DFT (r2SCAN) predicts that K3MoO3(PO4) (C2/m) (at 300 K) has a frequency below which phonons contribute 90% of κ_L in 100 nm grains of 411 1/cm.
DFT (r2SCAN) gives the interchange of one Ni atom and one Si atom in Ni2SiY (Pnma) (charge: 0) an energy cost of swapping two nearby atoms of 1.47 eV.
DFT (r2SCAN) gives the Mössbauer signal from 193Ir nuclei in Al3Ir2Y (P6/mmm) an iridium quadrupole splitting Δ of 1.85 mm/s, a principal EFG component V_zz at the Ir site of 12.0 ×10²¹ V/m² and an EFG asymmetry parameter η at the Ir site of 0.00.
DFT (r2SCAN) gives La4Pt2Ag5 (P2/m) a principal EFG component V_zz at the Pt site of 29.3 ×10²¹ V/m² and an EFG asymmetry parameter η at the Pt site of 0.70.
r²SCAN+SOC gives FeIr9V2 (P4/mmm) a V orbital moment for magnetization along the a axis of 0.015 Bohr magnetons and an orbital moment μ_L of Fe for spins parallel to the c axis of 0.089 Bohr magnetons.
r²SCAN+SOC predicts that CuMnRbSe2 (I-4m2) has a magneto-crystalline anisotropy energy density K_MCA of 0.033 MJ/m³ and a MCA energy of 0.025 meV per magnetic atom.
DFT (r2SCAN) gives La8Co2C (C2/m) a principal EFG component V_zz at the Co site of -5.75 ×10²¹ V/m², an EFG asymmetry parameter η at the Co site of 0.48, a Co quadrupolar coupling magnitude of 58.4 MHz, a highest-frequency Co NQR line of 12.2 MHz, a principal EFG component V_zz at the C site of 0.35 ×10²¹ V/m² and an EFG asymmetry parameter η at the C site of 0.27.
DFT (r2SCAN) gives CaLa6Mg2 (C2/m) a Mg quadrupolar coupling magnitude of 0.786 MHz and a highest-frequency Mg NQR line of 0.225 MHz.
r²SCAN with HSE06 band edges gives a Sb atom occupying a Sn lattice site in O8P2SnSr (C2/c) (in the growth that favours it most) a ΔH_f (E_F = E_VBM + E_g/2) of 0.29 eV.
r²SCAN+rVV10 gives selenium dioxide (P2_12_12_1) an rms vibrational amplitude of selenium along a single axis at T = 298 K of 0.103 Å and an rms vibrational amplitude of oxygen along a single axis at T = 298 K of 0.131 Å.
DFT (r2SCAN) predicts that Al3Ir2NiSc2Ti (Amm2) has a principal EFG component V_zz at the Ir site of 23.4 ×10²¹ V/m², an EFG asymmetry parameter η at the Ir site of 0.77, an Ir quadrupolar coupling magnitude of 462 MHz and a highest-frequency Ir NQR line of 253 MHz.
r²SCAN with HSE06 band edges gives a W atom occupying a Ta lattice site in Bi3O7Ta (P-1) (site 1b at 0 0 0.5) (remark: further charges may be stable) a (+1/0) charge transition level above the VBM of 2.87 eV and a (+1/0) charge transition level below the CBM of 0.86 eV.
r²SCAN with HSE06 band edges predicts that Nb on Mo's site in Nb2MoO8 (P1) (in the growth that favours it most) has a ΔH_f (E_F = E_VBM + E_g/2) of 1.00 eV.
DFT (r2SCAN) gives the 189Os Mössbauer spectrum of ThOs2B2 (Fddd) an electric quadrupole interaction parameter eQV_zz for osmium of 23.46 mm/s, a principal EFG component V_zz at the Os site of 32.9 ×10²¹ V/m² and an EFG asymmetry parameter η at the Os site of 0.26.
r²SCAN+U predicts that bilayer nickelate La326 has a shortest Ni–O bond length of 2.03 Å and a shortest La–O bond length of 2.38 Å.
r²SCAN+rVV10 gives BaGa2Sr2 (Cmc2_1) a plasma energy of 0.94 eV, a root mean square (RMS) electron velocity on the Fermi surface of 1.58 ×10⁵ m/s, a ρλ of 94.3 ×10⁻¹⁶ Ω m², an ω_p,min of 0.51 eV, a largest principal plasma frequency of 1.10 eV and a ρλ product along the best axis of 71.0 ×10⁻¹⁶ Ω m².
r²SCAN+rVV10 gives the Mössbauer signal from 197Au nuclei in Au2Se3TeY6 (C2/m) a gold quadrupole splitting Δ of -2.95 mm/s, a principal EFG component V_zz at the Au site of -26.4 ×10²¹ V/m² and an EFG asymmetry parameter η at the Au site of 0.56.
r²SCAN+rVV10 shifted to the HSE06 gap gives CsCuCl6 (P-1) a linear absorption coefficient (direct transitions, 589 nm) of 6.7 per μm.
r²SCAN+rVV10 with HSE06 band edges gives the Bi2GeTe4(0001)/triclinic HfZrO4(001) [baddeleyite (001)] interface (remark: this method missed its lab check) a conduction band offset of Bi2GeTe4 with respect to HfZrO4 of -2.38 eV.
r²SCAN+SOC predicts that CuLa3S7Sn (P6_3) has a Seebeck tensor component S_aa at 900 K without doping of -57 μV K⁻¹ and a thermoelectric power of the undoped crystal parallel to the c axis at 900 K of -1148 μV K⁻¹.
r²SCAN+U shifted to the HSE06 gap gives O4PaU (I4_1/amd) a linear absorption coefficient (direct transitions, 589 nm) of 17 per μm.
r²SCAN with HSE06 band edges predicts that a W atom occupying a Nb lattice site in monoclinic aluminum niobate (C2/m) has a (+1/0) charge transition level above the VBM of 3.55 eV and a (+1/0) charge transition level below the CBM of 1.12 eV.
DFT (r2SCAN) gives Ca2NTl2 (P-3m1) a daylight transmittance of a 10 nm film of 25 %.
DFT (r2SCAN) gives IrPd5Zn6 (Cmmm) a principal EFG component V_zz at the Ir site of -3.41 ×10²¹ V/m², an EFG asymmetry parameter η at the Ir site of 0.29, an Ir quadrupolar coupling magnitude of 67.3 MHz and a highest-frequency Ir NQR line of 34.1 MHz.
DFT (r2SCAN) predicts that manganese (Im-3m) has a Curie-Weiss temperature θ_CW of -1830 K.
DFT (r2SCAN) predicts that Al3Pt (Cmcm) has a principal EFG component V_zz at the Pt site of -12.8 ×10²¹ V/m² and an EFG asymmetry parameter η at the Pt site of 0.55.
r²SCAN+SOC predicts that electrons in PbBi4Te7 (P-3m1) (remark: The undoped crystal's own electrons and holes change the coefficient by 10 μV/K or more up to 10¹⁹ per cm³ at 300 K, up to 10¹⁹ at 600 K and up to 10²⁰ at 900 K, and the second set's often at heavier doping and lower temperature too. Those values, of which some even have their sign reversed, hang on the gap, and on giving electrons and holes the same relaxation time. r2SCAN usually makes a gap too narrow. HSE06 gives these bands a gap of 0.07 eV) has a max. power factor/τ (T = 300 K) of 5.8 ×10¹⁰ W/(m K² s), a max. power factor/τ (T = 600 K) of 16 ×10¹⁰ W/(m K² s) and a max. power factor/τ (T = 900 K) of 27 ×10¹⁰ W/(m K² s).
r²SCAN with HSE06 band edges gives Sc vacancy in Sr2ScSbO6 (P21/c) a (+3/+2) charge transition level above the VBM of 0.78 eV, a (+3/+2) charge transition level below the CBM of 4.93 eV, a (+2/+1) charge transition level above the VBM of 0.86 eV, a (+2/+1) charge transition level below the CBM of 4.85 eV, a (+1/0) charge transition level above the VBM of 1.18 eV and a (+1/0) charge transition level below the CBM of 4.53 eV.
r²SCAN+rVV10 and r²SCAN predicts that Cd2SSe (P-4m2) has a hole effective mass including the polaron correction of 0.88 mₑ.
r²SCAN+SOC predicts that Ca8Mn5O24Ti3 (P4/mmm) has a magneto-crystalline anisotropy energy density K_MCA of 0.015 MJ/m³ and a MCA energy of 0.0083 meV per magnetic atom.
r²SCAN+SOC predicts that InNbTi3 (Cmcm) has a magneto-crystalline anisotropy energy density K_MCA of 0.095 MJ/m³ and a MCA energy of 0.027 meV per magnetic atom.
hybrid DFT (HSE06) predicts that a Mg atom occupying a Ga lattice site in CdCuGaS3 (Cm) has a (0/-1) charge transition level above the VBM of 0.13 eV and a (0/-1) charge transition level below the CBM of 1.28 eV.